Calculated properties

At the DFT (r2SCAN) level, Ti4SnO10 [P-1] shows a ΔHf of -3.00 eV/atom. According to DFT (r2SCAN), Y2CoRu3 [No. 166] has a shear modulus of 37 GPa and an E of 102 GPa.